Calculated properties

At the PET-OMat-S (machine-learned potential) level, corundum-type V2O3 in R-3c (+2% [1-100] uniaxial strain, lateral dimensions fixed) shows an energy relative to the unstrained cell of 3.769 meV/atom and a uniaxial stress, positive in tension of 5.481 GPa.
At the revPBE level, orthorhombic ordered Hf0.5Zr0.5Ta0.5Nb0.5O4 in Cmm2 (uniaxial strain ∥ [100]: +1%) (remark: doubtful) shows a density of states within about 0.4 eV of the Fermi level of 0.496 states/eV per atom.
According to DFT-PBE, Ga2LuAlO6 in R3 has a volume of 10.5 Å³ per atom.
According to DFT-PBEsol, ZrTa6C7 in R-3m (+2% uniaxial strain along [0001]) has a mean transverse strain of -0.505 %.